First-principles data

monoclinic Hg3SSe2 [Cc], indium substituting for mercury (site 3 of 3), site fraction 1/18
functional: DFT-HSE06
remark: doubtful: it includes the strain energy of another functional's geometry
substitution energy E_sub: -0.68 eV